| formula | symmetry | theory | mean electron mass [m_e] |
|---|---|---|---|
| Ba2As6O11 | #1 | r²SCAN | 4.00 |
| Ba3Cr2O8 (barium chromate(V)) | #5 | r²SCAN+U | 13.00 |
| KCmW2O8 | #15 | r²SCAN | 4.20 |
| RbNaMoO4 | P21/m | r²SCAN | 5.40 |
| Na3As (sodium arsenide) | #194 | r²SCAN | 0.11 |
| K3As2Br9 | P-3m1 | r²SCAN+rVV10 | 0.34 |
| SrMg14FeO16 (strontium magnesium iron oxide) | #47 | r²SCAN+U | 0.37 |
| Rb4Nb2Si8O23 | P-1 | r²SCAN | 21.00 |
| NaInWF6 | P-31c | r²SCAN+U | 47.00 |
| FrRb2Ga9 intermetallic | #119 | r²SCAN | 0.42 |
| Rb2GeCl6 | #225 | r²SCAN+rVV10 | 0.53 |
| BaCe2ZnP4 | Cmcm | r²SCAN+rVV10 | 3.20 |
| BaZrN2 | I-42d | r²SCAN | 1.30 |
| Ho(CO3)(OH) | P212121 | r²SCAN | 6.10 |
| Rb3(SO4)F | #140 | r²SCAN | 0.47 |
| CsTlSiSeS2 | C2/m | r²SCAN+rVV10 | 1.10 |
| Bi2FeAlO6 | R3 | r²SCAN+U | 8.60 |
| Rb2SmPuTe4 (rubidium samarium plutonium telluride) | #10 | r²SCAN+rVV10 | 12.00 |
| DyBi2O4Cl | P4/mmm | r²SCAN | 0.29 |
| Tl2MnSiSe4 | #121 | r²SCAN+rVV10 | 0.34 |
| C26H30N4O9 | C2 | r²SCAN+rVV10 | 16.00 |
| VCoCuGa intermetallic | #216 | r²SCAN | 0.95 |
| AgMgGe2O6 | #15 | r²SCAN | 12.00 |
| RaBe2N2 (radium beryllium nitride) | #140 | r²SCAN | 0.33 |